Simulation summary

- B2CS in R3m: HSE06@PBE calculated energy band gap 1.85 eV
- CaMg2Sb2 in P-3m1, (10-11) surface, 17.7 Å film: rSCAN calculated energy band gap 1.14 eV
- La3YAl4O12 in Im-3m: HSE06@PBE calculated energy band gap 4.99 eV
- Co2Ni in P-3m1, (0001) surface, 6.0 Å film: vdW-DF2 calculated energy band gap 0.00 eV